First-principles data

When the reaction [C3H3N2]H* + Hf(NMe2)4 → [C3H3N2]Hf(NMe2)3* + HNMe2 (Hf(NMe2)4 = tetrakis(dimethylamido)hafnium) at a full inhibitor layer of imidazole (bound by imidazole + OH* → C3H3N2* + H2O; 3.3 per nm²) on amorphous HfO2 with 6.7 OH per nm² (1.19 nm² cell) is calculated with r2SCAN+rVV10 (remark: one patch of a glass that a learned potential made), the net Bader charge of the reacting H atom at the TS is 0.52 e and the net Bader charge of the reacting Hf atom at the TS is 2.45 e.